First-principles data

Compound, Symmetry, Method, Remark, Mixing energy relative to BaPbTi2O6 and BaPbSn2O6 in the Pmm2 structure [meV/atom]
BaPbTiSnO6, "Pm, monoclinic", HSE06 hybrid DFT, doubtful: it includes the strain energy of another functional's geometry, 3.677